Computed values

Calculations on the second transition state in the aqueous cleavage of the B-O bond of BF2-OSi(OH)3 (a cluster model of borosilicate glass) by water (3 further explicit waters, in pure water, associative path; at this point: 3 H transfers) with ωB97M-V/SMD//B3LYP-D4 yield a B–O(leaving group) Wiberg bond index of 0.61, an IAO charge on the central B atom of 1.03 e and a partial charge on the leaving oxygen from intrinsic atomic orbital analysis of -0.81 e.